{"compound": "Cs3GeSb3", "space_group": "Cm", "method": "MACE-MPA-0 (machine-learned potential)", "lowest zone-centre optic mode frequency (negative when imaginary) [1/cm]": 32.79}
{"compound": "Ga2Si2O7", "space_group": "C2/m", "system": "-2.4% uniaxial strain along [001]", "method": "HSE", "computed bandgap energy [eV]": 5.7}